DFT results

crystal, symmetry, case, method, remark, result
wurtzite-structure Al₀.₆₇Sc₀.₃₃N with 12.5% cation-site occupancy by germanium and 4.17% charge-compensating metal-site vacancies, -, "σ = 0, single SQS configuration, Al₂₄Sc₁₆Ge₆N₄₈", r2SCAN+rVV10, -, effective coordination number of Al 3.9; mean bond length of Al 1.903 Å; effective coordination number of Sc 4.0; mean bond length of Sc 2.079 Å; effective coordination number of Ge 3.9; mean bond length of Ge 1.876 Å
"Si–Pd pair (neutral atoms, isolated)", -, putative electronic ground state, scalar-relativistic r2SCAN, -, highest occupied orbital energy (0.5 Å apart) -5.73 eV; highest occupied orbital energy (0.6 Å apart) -6.25 eV; highest occupied orbital energy (0.7 Å apart) -5.75 eV; highest occupied orbital energy (0.8 Å apart) -5.07 eV; highest occupied orbital energy (0.9 Å apart) -4.86 eV; highest occupied orbital energy (1 Å apart) -4.33 eV
otherwise H-covered Si(001)-2×1, -, "reaction Ge2H5* → GeH* + GeH4(g) (elimination from an adsorbed fragment; the group's GeH3 leaves with one of its own H atoms) at the two atoms of one dimer (Si-Ge2H5 and Si-H), 2.36 nm² cell", r2SCAN+rVV10, the saddle covers only part of the step, zero-point correction to the activation barrier (from the start of the path) -0.07 eV
gaseous GaMe2(OH), -, name: hydroxodimethylgallium, ωB97X-D3(BJ), -, Hirshfeld charge on the Ga atom 0.56 e; least positive Hirshfeld charge on one methyl ligand -0.16 e; most positive Hirshfeld charge on one methyl ligand -0.14 e; Hirshfeld charge on the hydroxo ligand -0.27 e
reaction Ti(N(CH3)2)2Cl2* + Al* → Ti(N(CH3)2)2Cl* + AlCl* on Al-terminated γ-TiAl(110), -, -, rev-vdW-DF2, this method puts whole depositions too far uphill, reaction energy (each species adsorbed separately) -0.58 eV
CoSi2, Fm-3m, "free-standing 3.07 nm thick (111) film, 30 atomic layers, both faces Si-terminated and cut 0.77 Å above the next Co layer, with 8.2 H atoms/nm² adsorbed in an ordered layer on the top face, 300 K, current along [1-21]", r2SCAN, not checked against measurements, ballistic conductance per width 27.3 G₀/nm; ballistic conductance per cross-sectional area 0.690 ×10¹⁵ S/m²; ratio to the bulk's ballistic conductance per area 0.850; ratio to the bulk's conductivity (at the same constant relaxation time) 0.723; ratio to the clean film's ballistic conductance (along the same crystal direction) 0.907
Lu-doped wurtzite GaN with Lu on 16.7% of cation sites, -, "(0001) thin film under +1% biaxial strain, one quasirandom Ga₄₀Lu₈N₄₈ supercell, monodomain state", LDA, the same calculation in r2SCAN+rVV10 missed its lab check, "piezoelectric constant d33,f of a clamped film (along its normal) 5.46 pm/V"
Mo(PF2)(PF3) adsorbed on Mo(110), -, -, r2SCAN+rVV10//rev-vdW-DF2, "the same calculation in rev-vdW-DF2 missed its lab check; some starts fell apart, so it may be short-lived", "formation energy (against Mo(s), HF(g), PH3(g) and H2(g)) -5.41 eV"
formation of [Ru(C₉H₆NO)(H₂O)₄]²⁺ and 2 H₂O from [Ru(H₂O)₆]³⁺ and C₉H₆NO⁻ in aqueous solution, -, "ligand, in any protonation state: 8-hydroxyquinolinate", LC-ωPBE-D3(BJ)/SMD//B3LYP-D4 with no outer waters, the same calculation in ωB97M-V/SMD missed its lab check; the method's mean absolute error on like measurements is 8.8 log units, log10 of the binding constant at 25 °C 37.4
a-Ta₂O₅ (4.7 OH/nm²), -, "reaction O-H* + Si(nPr)(OMe)3 → O-Si(nPr)(OMe)2* + MeOH (Si(nPr)(OMe)3 = trimethoxy(propyl)silane), at a gas pressure of 10 Pa, in a 1.27 nm² simulation cell", transition-state theory on r2SCAN+rVV10, this method missed its lab check on sticking probabilities; one patch of a glass that a learned potential made; other bonds change too; the saddle may be that of another motion; the slab has a lower form, "log10 of the net rate per site in s⁻¹, ignoring competing reactions (150 °C) -0.2; log10 of the net rate per site in s⁻¹, ignoring competing reactions (250 °C) -0.4; log10 of the net rate per site in s⁻¹, ignoring competing reactions (350 °C) -1.1; log10 of the net rate per site in s⁻¹, ignoring competing reactions (450 °C) -1.5"
dissociative electron attachment to gas-phase ScCl₃(C₂H₄) yielding ScCl₂(C₂H₄)⁻ + Cl, -, -, B2GP-PLYP-D3(BJ)//ωB97X-D3(BJ), not checked against measurements, thermochemical threshold energy at 0 K 2.66 eV
gas-phase dissociative ionization e⁻ + AlMe(O2CH) → Al(O2CH) + CH3⁺ + 2 e⁻, -, -, PBE0-D3(BJ)//ωB97X-D3(BJ), not checked against measurements, thermochemical threshold energy at 0 K 11.94 eV